Q: What does harmonic transition-state theory on RPBE//rev-vdW-DF2 give for the reaction Ru(Me-amd)2(CO)2* → Ru(Me-amd)2(CO)* + CO* on Al-terminated RuAl(100) precovered with 4.3 C2H5 per nm² (1.61 nm² cell, Me-amd: N,N'-dimethylacetamidinate) (remark: may be too fast, as any rise to the separated fragments isn't counted; the reactant is unbound in this method, so this means little)?
A: The log10(kf/s⁻¹) at 200 °C is -41.4, the log10(kf/s⁻¹) at 300 °C is -32.8 and the log10(kf/s⁻¹) at 400 °C is -26.8.

Q: What does harmonic transition-state theory on rev-vdW-DF2 give for the reaction O2* → 2 O* on Rh(211) precovered with 1.7 acac per nm² (1.78 nm² cell, acac: acetylacetonate) (remark: this method missed its lab check on clean surfaces' barriers; an adsorbed state may be short-lived)?
A: The log10(kf/s⁻¹) at 200 °C is 11.3, the log10(kf/s⁻¹) at 300 °C is 11.6 and the log10(kf/s⁻¹) at 400 °C is 11.8.

Task: estimate the harmonic transition-state theory on optB88-vdW//rev-vdW-DF2 result for the reaction Al(N(CH3)2)(hfac)* → Al(hfac)* + N(CH3)2* on Al/Cu-terminated θ-CuAl2(101) (hfac: hexafluoroacetylacetonate) (remark: the same calculation in rev-vdW-DF2 missed its lab check on barriers).
Answer: log10(kf/s⁻¹) at 200 °C 2.6, log10(kf/s⁻¹) at 300 °C 4.6, log10(kf/s⁻¹) at 400 °C 5.9 and log₁₀(k_−1/s⁻¹), reverse step, per site with θ = 1 for each reacting adsorbate, T = 300 °C 10.2

Task: estimate the harmonic transition-state theory on RPBE//rev-vdW-DF2 result for TiF4* dissociation to TiF3* + F* on the (110) face of Al-terminated Al3Ti carrying 3.6 CH3CH(CH2)CH3 per nm² (1.4 nm² surface supercell) (remark: the saddle has no imaginary mode on a rigid slab; the layer rearranges into a higher form than its reference, and a lower one may exist; may be too fast, as any rise to the separated fragments isn't counted; the reactant is unbound in this method, so this means little).
Answer: log10(kf/s⁻¹) at 200 °C 2.6, log10(kf/s⁻¹) at 300 °C 4.4 and log10(kf/s⁻¹) at 400 °C 5.7